Simulation summary

α-quartz SiO₂(0001) with a geminal silanol density of 9.7 nm⁻², N atom (in C8H25N4Zr; bonded to 2 C and Zr; one of 3 alike) of reacted Zr(NMe2)4 (turned into C8H25N4Zr (with H from the slab, on O)), 0.70 nm⁻² coverage by r2SCAN ΔSCF on r2SCAN+rVV10 geometries (remark: not checked against measurements; other products may be lower) → ΔEb(N 1s) vs. gas-phase Zr[N(CH3)2]4 (N bonded to 2 C and Zr) -0.23 eV, initial-state effect on the N 1s XPS shift from N bound to 2 C and Zr in the free Zr(NMe2)4 molecule 0.43 eV, final-state (screening) part of the N 1s shift (relative to N bonded to 2 C and Zr in gaseous Zr(NMe2)4) -0.66 eV